DFT results

formula, case, functional, remark, result
a 6-atom Mo cluster on α-cristobalite SiO2(101) with 4.9 NH2 per nm², "lowest form found, unreacted with the surface", rev-vdW-DF2, "the same calculation in r2SCAN+rVV10 missed its lab check; may include a change of the surface itself; rests on an intact structure that is metastable against reacting with the surface; the surface is metastable, as it has a lower form", "per-atom dissociation energy of the supported cluster into isolated adatoms 3.50 eV; detachment energy of one atom to an isolated adatom 4.83 eV; energy per atom above the bulk-metal reference 2.76 eV; cohesive energy per atom of the adsorbed cluster, including its bonding to the surface, vs. free atoms (positive = bound) 4.00 eV; energy cost of dividing into two surface-bound clusters with 4 and 2 atoms 4.20 eV; energy cost of dividing into two surface-bound clusters with 3 and 3 atoms 5.87 eV"
cluster of 3 Fe atoms on the bare TiN(100) surface, "lowest-energy structure found, unreacted with the surface", r2SCAN+rVV10, this method missed its lab check, "per-atom dissociation energy of the supported cluster into isolated adatoms 0.48 eV; detachment energy of one atom to an isolated adatom 0.87 eV; energy per atom above the bulk-metal reference 1.81 eV; cohesive energy per atom of the adsorbed cluster, including its bonding to the surface, vs. free atoms (positive = bound) 3.07 eV"
cluster of 4 Sb atoms on the bare GaN(10-10) surface, "lowest-energy structure found, unreacted with the surface", rev-vdW-DF2, the same calculation in r2SCAN+rVV10 missed its lab check, "per-atom dissociation energy of the supported cluster into isolated adatoms 0.99 eV; detachment energy of one atom to an isolated adatom 1.92 eV; cohesive energy per atom of the adsorbed cluster, including its bonding to the surface, vs. free atoms (positive = bound) 3.43 eV; energy cost of dividing into two surface-bound clusters with 2 and 2 atoms 0.83 eV"
2-atom Ni cluster on the W(110) surface, "lowest-energy structure found, unreacted with the surface", RPBE, the same calculation in r2SCAN+rVV10 missed its lab check, "per-atom dissociation energy of the supported cluster into isolated adatoms 0.08 eV; detachment energy of one atom to an isolated adatom 0.16 eV; energy per atom above the bulk-metal reference -0.26 eV; cohesive energy per atom of the adsorbed cluster, including its bonding to the surface, vs. free atoms (positive = bound) 4.39 eV"
Au_3 cluster on the clean Ta-terminated θ-TaN(0001) surface, "lowest-energy structure found, unreacted with the surface", RPBE, the same calculation in r2SCAN+rVV10 missed its lab check, "per-atom dissociation energy of the supported cluster into isolated adatoms -0.09 eV; detachment energy of one atom to an isolated adatom -0.13 eV; energy per atom above the bulk-metal reference -1.07 eV; cohesive energy per atom of the adsorbed cluster, including its bonding to the surface, vs. free atoms (positive = bound) 3.53 eV"
3-atom Au cluster on the Ta(110) surface, "lowest-energy structure found, unreacted with the surface", DFT (PBEsol), the same calculation in r2SCAN+rVV10 missed its lab check, "per-atom dissociation energy of the supported cluster into isolated adatoms 0.00 eV; detachment energy of one atom to an isolated adatom 0.03 eV; energy per atom above the bulk-metal reference -0.85 eV; cohesive energy per atom of the adsorbed cluster, including its bonding to the surface, vs. free atoms (positive = bound) 4.58 eV"
2-atom Al cluster on the Cu(111) surface, "lowest-energy structure found, unreacted with the surface", DFT (PBEsol), the same calculation in r2SCAN+rVV10 missed its lab check, "per-atom dissociation energy of the supported cluster into isolated adatoms 0.15 eV; detachment energy of one atom to an isolated adatom 0.31 eV; energy per atom above the bulk-metal reference 0.27 eV; cohesive energy per atom of the adsorbed cluster, including its bonding to the surface, vs. free atoms (positive = bound) 3.54 eV"
cluster of 4 Pt atoms on the bare ZrN(100) surface, "lowest-energy structure found, unreacted with the surface", RPBE, the same calculation in r2SCAN+rVV10 missed its lab check, "per-atom dissociation energy of the supported cluster into isolated adatoms 0.28 eV; energy per atom above the bulk-metal reference 0.18 eV; cohesive energy per atom of the adsorbed cluster, including its bonding to the surface, vs. free atoms (positive = bound) 4.65 eV; energy cost of dividing into two surface-bound clusters with 2 and 2 atoms 1.01 eV"
a 6-atom Rh cluster on bare RuAl(110), "lowest form found, unreacted with the surface", r2SCAN+rVV10, "this method missed its lab check; a larger cell may hold a lower, longer shape; the program warned about an electronic state; the slab's magnetism may be an artefact", "per-atom dissociation energy of the supported cluster into isolated adatoms 0.49 eV; detachment energy of one atom to an isolated adatom 0.91 eV; energy per atom above the bulk-metal reference 0.47 eV; cohesive energy per atom of the adsorbed cluster, including its bonding to the surface, vs. free atoms (positive = bound) 5.31 eV; energy cost of dividing into two surface-bound clusters with 4 and 2 atoms 1.10 eV; energy cost of dividing into two surface-bound clusters with 3 and 3 atoms 0.67 eV"
Au_2 on clean Ge(100)-p(2×2) with buckled dimers, "lowest-energy structure found, unreacted with the surface", r2SCAN+rVV10, this method missed its lab check; may include a change of the surface itself, "per-atom dissociation energy of the supported cluster into isolated adatoms 0.09 eV; detachment energy of one atom to an isolated adatom 0.18 eV; energy per atom above the bulk-metal reference 0.59 eV; cohesive energy per atom of the adsorbed cluster, including its bonding to the surface, vs. free atoms (positive = bound) 3.23 eV"
cluster of 6 Mn atoms on a WSe2 monolayer, "lowest-energy structure found, unreacted with the surface", rev-vdW-DF2, the same calculation in r2SCAN+rVV10 missed its lab check, "per-atom dissociation energy of the supported cluster into isolated adatoms 1.27 eV; cohesive energy per atom of the adsorbed cluster, including its bonding to the surface, vs. free atoms (positive = bound) 1.73 eV; energy cost of dividing into two surface-bound clusters with 4 and 2 atoms 2.43 eV; energy cost of dividing into two surface-bound clusters with 3 and 3 atoms 2.37 eV"
Mo_4 supported on bare W2N(001) with the tetragonal β-Mo2N structure, "lowest-energy structure found, unreacted with the surface", DFT (PBEsol), "the same calculation in r2SCAN+rVV10 missed its lab check; rests on an intact structure that is metastable against reacting with the surface; the surface is metastable, as it has a lower form", "per-atom dissociation energy of the supported cluster into isolated adatoms 0.71 eV; detachment energy of one atom to an isolated adatom 1.28 eV; energy per atom above the bulk-metal reference 1.16 eV; cohesive energy per atom of the adsorbed cluster, including its bonding to the surface, vs. free atoms (positive = bound) 5.96 eV; energy cost of dividing into two surface-bound clusters with 2 and 2 atoms 2.05 eV"
"2-atom Pd cluster on CH3-terminated Si(111), with one CH3 per top-layer Si atom", "lowest-energy structure found, unreacted with the surface", r2SCAN+rVV10, "this method missed its lab check; may include a change of the surface itself; an atom lies within the surface; includes the cost of raising sunken adatoms to the surface; a much lower form may have been missed; rests on an intact structure that is metastable against reacting with the surface; a lower structure may have been missed; the heaped form may be barely stable, or a saddle", per-atom dissociation energy of the supported cluster into isolated adatoms -1.65 eV; detachment energy of one atom to an isolated adatom -3.30 eV
a 6-atom Co cluster on graphene, "lowest form found, unreacted with the surface", DFT (PBEsol), the same calculation in r2SCAN+rVV10 missed its lab check, "per-atom dissociation energy of the supported cluster into isolated adatoms 1.71 eV; detachment energy of one atom to an isolated adatom 3.18 eV; energy per atom above the bulk-metal reference 2.35 eV; cohesive energy per atom of the adsorbed cluster, including its bonding to the surface, vs. free atoms (positive = bound) 3.47 eV; energy cost of dividing into two surface-bound clusters with 4 and 2 atoms 3.43 eV; energy cost of dividing into two surface-bound clusters with 3 and 3 atoms 3.38 eV"
m-ZrO2(-111)-supported Ru_2 cluster (bare support), "lowest-energy structure found, unreacted with the surface", HSE06+D3(BJ)//r2SCAN+rVV10, the same calculation in r2SCAN+rVV10 missed its lab check; rests on an intact structure that is metastable against reacting with the surface; the program warned about an electronic state, per-atom dissociation energy of the supported cluster into isolated adatoms 0.74 eV; detachment energy of one atom to an isolated adatom 1.47 eV
"supported Al_5 cluster on bare WC(0001), W-terminated", "lowest-energy structure found, unreacted with the surface", r2SCAN+rVV10, "this method missed its lab check; a larger cell may hold a lower, longer shape", "per-atom dissociation energy of the supported cluster into isolated adatoms 0.99 eV; detachment energy of one atom to an isolated adatom 1.25 eV; energy per atom above the bulk-metal reference -0.65 eV; cohesive energy per atom of the adsorbed cluster, including its bonding to the surface, vs. free atoms (positive = bound) 4.39 eV; energy cost of dividing into two surface-bound clusters with 3 and 2 atoms 1.31 eV"